{"compound": "amorphous SiO₂ with 4.1 OH/nm²", "system": "band of the umbrella of CH3 bonded to N (2 modes per cell) at the reacting site after the step O-H* + O-Hf(NEtMe)3* → (O)2Hf(NEtMe)2* + HNEtMe (earlier: Hf(NEtMe)4 binds at O-H and loses NEtMe as HNEtMe), cell area 1.5 nm²", "method": "r2SCAN+rVV10", "remark": "such values missed their lab check in r2SCAN+rVV10; one small patch, and a learned potential made the glass; the product may have lower forms", "minimum harmonic wavenumber among the band's modes [cm-1]": 1438, "harmonic vibrational frequency of the band's highest mode [cm-1]": 1448, "harmonic IR band position for out-of-plane polarization [cm-1]": 1448, "harmonic wavenumber ν̃ probed by an in-plane electric field [cm-1]": 1438}
{"compound": "Si(100)-(2×1), with one H on each dimer atom", "system": "band of the rock of CH3 bonded to N (mixed with the rock of CH3 bonded to C; the lower in wavenumber of 2 such; 5 modes per cell) at the reacting site after the step Si-H* + Hf(NEtMe)4 → Si-Hf(NEtMe)3* + HNEtMe, 1.2 nm² cell", "method": "r2SCAN+rVV10", "remark": "the product may have lower forms", "minimum harmonic wavenumber among the band's modes [cm-1]": 1095, "harmonic vibrational frequency of the band's highest mode [cm-1]": 1130}